Calculated properties

crystal, symmetry, case, method, remark, result
Zn2SnGeN4, Pmn21, holes, r²SCAN + spin-orbit coupling, "The undoped crystal's own electrons and holes change the coefficient by 10 μV/K or more up to 10¹⁸ per cm³ at 900 K, and the second set's often at heavier doping and lower temperature too. Those values hang on the gap, and on giving electrons and holes the same relaxation time. r2SCAN usually makes a gap too narrow. HSE06 gives these bands a gap of 1.94 eV", "S (900 K, doping 1e+18 cm⁻³) 671 uV/K; S (900 K, doping 1e+19 cm⁻³) 524 uV/K; S (900 K, doping 1e+20 cm⁻³) 332 uV/K; S (900 K, doping 1e+21 cm⁻³) 175 uV/K"
KBe2(BO3)F2, R-3c, holes, HSE06 + spin-orbit coupling, -, "S (900 K, doping 1e+18 cm⁻³) 822 uV/K; S (900 K, doping 1e+19 cm⁻³) 623 uV/K; S (900 K, doping 1e+20 cm⁻³) 425 uV/K; S (900 K, doping 1e+21 cm⁻³) 228 uV/K"
IrF3, R-3c, positive charge carriers (holes), r²SCAN + spin-orbit coupling, "The undoped crystal's own electrons and holes change the coefficient by 10 μV/K or more up to 10¹⁸ per cm³ at 900 K, and the second set's often at heavier doping and lower temperature too. Those values hang on the gap, and on giving electrons and holes the same relaxation time. r2SCAN usually makes a gap too narrow. HSE06 gives these bands a gap of 3.11 eV", "S (900 K, doping 1e+18 cm⁻³) 757 uV/K; S (900 K, doping 1e+19 cm⁻³) 638 uV/K; S (900 K, doping 1e+20 cm⁻³) 441 uV/K; S (900 K, doping 1e+21 cm⁻³) 245 uV/K"
ordered Cd0.5Zn0.5S, P-4m2, positive charge carriers (holes), HSE06 + spin-orbit coupling, -, "S (900 K, doping 1e+18 cm⁻³) 723 uV/K; S (900 K, doping 1e+19 cm⁻³) 525 uV/K; S (900 K, doping 1e+20 cm⁻³) 332 uV/K; S (900 K, doping 1e+21 cm⁻³) 163 uV/K"
Ba3SrO4, Pm-3m, holes, HSE06 + spin-orbit coupling, -, "S (900 K, doping 1e+18 cm⁻³) 811 uV/K; S (900 K, doping 1e+19 cm⁻³) 613 uV/K; S (900 K, doping 1e+20 cm⁻³) 416 uV/K; S (900 K, doping 1e+21 cm⁻³) 228 uV/K"
SnGe(PO4)2, C2/m, holes, HSE06 + spin-orbit coupling, -, "S (900 K, doping 1e+18 cm⁻³) 803 uV/K; S (900 K, doping 1e+19 cm⁻³) 605 uV/K; S (900 K, doping 1e+20 cm⁻³) 406 uV/K; S (900 K, doping 1e+21 cm⁻³) 209 uV/K"
IrSb2, P21/c, positive charge carriers (holes), r²SCAN + spin-orbit coupling, "The undoped crystal's own electrons and holes change the coefficient by 10 μV/K or more up to 10¹⁸ per cm³ at 600 K and up to 10¹⁹ at 900 K, and the second set's often at heavier doping and lower temperature too. Those values hang on the gap, and on giving electrons and holes the same relaxation time. HSE06 gives these bands a gap of 0.81 eV", "S (900 K, doping 1e+18 cm⁻³) 141 uV/K; S (900 K, doping 1e+19 cm⁻³) 293 uV/K; S (900 K, doping 1e+20 cm⁻³) 286 uV/K; S (900 K, doping 1e+21 cm⁻³) 124 uV/K"
Ba3Al2P4, C2/c, positive charge carriers (holes), r²SCAN + spin-orbit coupling, -, "S (900 K, doping 1e+18 cm⁻³) 689 uV/K; S (900 K, doping 1e+19 cm⁻³) 494 uV/K; S (900 K, doping 1e+20 cm⁻³) 300 uV/K; S (900 K, doping 1e+21 cm⁻³) 133 uV/K"
CaNbO4, P-1, negative charge carriers (e⁻), HSE06 + spin-orbit coupling, -, "S (900 K, doping 1e+18 cm⁻³) -796 uV/K; S (900 K, doping 1e+19 cm⁻³) -598 uV/K; S (900 K, doping 1e+20 cm⁻³) -400 uV/K; S (900 K, doping 1e+21 cm⁻³) -204 uV/K"
monazite-type CaSeO4, P21/c, positive charge carriers (holes), r²SCAN + spin-orbit coupling, "The holes are so heavy that they may hop rather than move in bands, which the calculation assumes", "S (900 K, doping 1e+18 cm⁻³) 862 uV/K; S (900 K, doping 1e+19 cm⁻³) 664 uV/K; S (900 K, doping 1e+20 cm⁻³) 466 uV/K; S (900 K, doping 1e+21 cm⁻³) 268 uV/K"
ordered ZnTe0.5S0.5, P-4m2, negative charge carriers (e⁻), HSE06 + spin-orbit coupling, -, "S (900 K, doping 1e+18 cm⁻³) -424 uV/K; S (900 K, doping 1e+19 cm⁻³) -234 uV/K; S (900 K, doping 1e+20 cm⁻³) -90 uV/K"
Cu2BeGeTe4, I-4, negative charge carriers (e⁻), HSE06 + spin-orbit coupling, -, "S (900 K, doping 1e+18 cm⁻³) -126 uV/K; S (900 K, doping 1e+19 cm⁻³) -338 uV/K; S (900 K, doping 1e+20 cm⁻³) -199 uV/K; S (900 K, doping 1e+21 cm⁻³) -84 uV/K"
Sr2TaO3N, Cmcm, negative charge carriers (e⁻), r²SCAN + spin-orbit coupling, -, "S (900 K, doping 1e+18 cm⁻³) -577 uV/K; S (900 K, doping 1e+19 cm⁻³) -380 uV/K; S (900 K, doping 1e+20 cm⁻³) -183 uV/K"
monoclinic NaSbS2, C2/c, electrons, r²SCAN + spin-orbit coupling, -, "S (900 K, doping 1e+18 cm⁻³) -703 uV/K; S (900 K, doping 1e+19 cm⁻³) -512 uV/K; S (900 K, doping 1e+20 cm⁻³) -315 uV/K; S (900 K, doping 1e+21 cm⁻³) -128 uV/K"
Y2(CN2)3, R-3c, positive charge carriers (holes), r²SCAN + spin-orbit coupling, -, "S (900 K, doping 1e+18 cm⁻³) 852 uV/K; S (900 K, doping 1e+19 cm⁻³) 654 uV/K; S (900 K, doping 1e+20 cm⁻³) 455 uV/K; S (900 K, doping 1e+21 cm⁻³) 256 uV/K"
β-As2Te3, R-3m, electrons, HSE06 + spin-orbit coupling, -, "S (900 K, doping 1e+18 cm⁻³) -101 uV/K; S (900 K, doping 1e+19 cm⁻³) -226 uV/K; S (900 K, doping 1e+20 cm⁻³) -232 uV/K; S (900 K, doping 1e+21 cm⁻³) -121 uV/K"
LaTiNbO6, C2, positive charge carriers (holes), HSE06 + spin-orbit coupling, -, "S (900 K, doping 1e+18 cm⁻³) 842 uV/K; S (900 K, doping 1e+19 cm⁻³) 644 uV/K; S (900 K, doping 1e+20 cm⁻³) 446 uV/K; S (900 K, doping 1e+21 cm⁻³) 252 uV/K"
Sr2PN3, Cmce, holes, r²SCAN + spin-orbit coupling, -, "S (900 K, doping 1e+18 cm⁻³) 718 uV/K; S (900 K, doping 1e+19 cm⁻³) 520 uV/K; S (900 K, doping 1e+20 cm⁻³) 325 uV/K; S (900 K, doping 1e+21 cm⁻³) 148 uV/K"
cubic Na3SbS4, -, positive charge carriers (holes), HSE06 + spin-orbit coupling, -, "S (900 K, doping 1e+18 cm⁻³) 771 uV/K; S (900 K, doping 1e+19 cm⁻³) 572 uV/K; S (900 K, doping 1e+20 cm⁻³) 375 uV/K; S (900 K, doping 1e+21 cm⁻³) 188 uV/K"
CsHS2O7, P-1, positive charge carriers (holes), HSE06 + spin-orbit coupling, "The holes are so heavy that they may hop rather than move in bands, which the calculation assumes", "S (900 K, doping 1e+18 cm⁻³) 794 uV/K; S (900 K, doping 1e+19 cm⁻³) 596 uV/K; S (900 K, doping 1e+20 cm⁻³) 397 uV/K; S (900 K, doping 1e+21 cm⁻³) 193 uV/K"
SrMo2O4(AsO4)2, P21/c, positive charge carriers (holes), r²SCAN + spin-orbit coupling, "The holes are so heavy that they may hop rather than move in bands, which the calculation assumes", "S (900 K, doping 1e+18 cm⁻³) 836 uV/K; S (900 K, doping 1e+19 cm⁻³) 637 uV/K; S (900 K, doping 1e+20 cm⁻³) 439 uV/K; S (900 K, doping 1e+21 cm⁻³) 241 uV/K"
BaCuAs, P63/mmc, positive charge carriers (holes), HSE06 + spin-orbit coupling, -, "S (900 K, doping 1e+18 cm⁻³) 33 uV/K; S (900 K, doping 1e+19 cm⁻³) 70 uV/K; S (900 K, doping 1e+20 cm⁻³) 146 uV/K"
CuAlGeS4, I-4, negative charge carriers (e⁻), r²SCAN + spin-orbit coupling, -, "S (900 K, doping 1e+18 cm⁻³) -693 uV/K; S (900 K, doping 1e+19 cm⁻³) -496 uV/K; S (900 K, doping 1e+20 cm⁻³) -305 uV/K; S (900 K, doping 1e+21 cm⁻³) -146 uV/K"
InSe3, P1, holes, HSE06 + spin-orbit coupling, -, "S (900 K, doping 1e+18 cm⁻³) 751 uV/K; S (900 K, doping 1e+19 cm⁻³) 559 uV/K; S (900 K, doping 1e+20 cm⁻³) 362 uV/K; S (900 K, doping 1e+21 cm⁻³) 169 uV/K"